Calculated properties

According to r2SCAN, K$_2$AgAsO$_4$ (space group I$\bar{4}$) has a main component V$_{zz}$ of the EFG tensor at O of 12.3 ×10²¹ V/m², a (V$_{xx}$ − V$_{yy}$)/V$_{zz}$ at the O site of 0.12, an absolute value of the nuclear quadrupole coupling constant of oxygen of 7.62 MHz and a position of the highest-frequency peak in the oxygen NQR spectrum of 2.28 MHz.
According to r²SCAN+U, cubic TlHg2UF6 (space group #225) has a volume of 23.7 Å3/atom.
According to r2SCAN, Ti4ZnGa5 (space group P4/m) has a L* value of 76, a CIELAB a* of 1, a color parameter b* of 2 and a CIELAB chroma C* of 2.
At the r2SCAN level, NbV3W (space group C2/m) shows a minimum V–V interatomic distance of 2.60 angstrom, a distance between the nearest vanadium and tungsten atoms of 2.62 angstrom and a distance between the nearest niobium and vanadium atoms of 2.66 angstrom.
According to r²SCAN+U, LiGaCrO$_4$ (space group C2/c) has an effective density of states at the valence band edge at 300 K of 4.8e+20 cm^-3, an energy separation to the next valence band of the same spin of 0.00 eV and a depth of the opposite-spin valence-band top below the VBM of 0.74 eV.
At the r2SCAN level, LaPtP (space group P$\bar{6}$m2) shows a 450 nm reflectance of 42 %, a 550 nm reflectance of 39 %, a 633 nm reflectance of 43 % and a 650 nm reflectance of 45 %.
According to r²SCAN+rVV10, HgCdSe2 (space group Pmn21) has a number of 5d electrons per mercury atom in filled states of 10, an occupied Hg 5d band center relative to the valence band maximum of -6.46 eV, a number of 4d electrons per cadmium atom in filled states of 10, an occupied Cd 4d band center relative to the valence band maximum of -8.14 eV, a number of 4p electrons per selenium atom in filled states of 5.1 and an occupied Se 4p band center relative to the valence band maximum of -2.30 eV.
At the r²SCAN+rVV10 level, La3CuN (space group P4/mbm) shows a L* value of 76, a CIELAB a* of 0.00, a color parameter b* of 9 and a CIELAB chroma C* of 9.
According to r2SCAN, YFeSi$_2$ (space group P2$_1$/m) has a stiffness coefficient c$_{44}$ of 82.1 GPa, a stiffness coefficient c$_{55}$ of 66.8 GPa, a stiffness coefficient c$_{66}$ of 89.1 GPa, a stiffness coefficient c$_{15}$ of -8.8 GPa, a stiffness coefficient c$_{25}$ of 19.3 GPa and a stiffness coefficient c$_{35}$ of -24.3 GPa.
According to r2SCAN, Pd$_3$Au$_2$In$_4$ (space group C2/m) has a (ρλ)_max (worst transport axis) of 18.4 ×10⁻¹⁶ Ω m².
According to r2SCAN, BaCu2SiSeS3 (space group P1) has an electron effective mass in a direction tilted 18 degrees from the a axis of 0.36 mₑ, an effective mass of electrons (15° from the normal to the a–c plane) of 0.41 mₑ and an electron effective mass at 22° from the normal to the ab plane of 0.50 mₑ.
According to r²SCAN+rVV10, TlYCl$_6$ (space group R$\bar{3}$) has an energy separation between the two highest valence bands of 0.00 eV.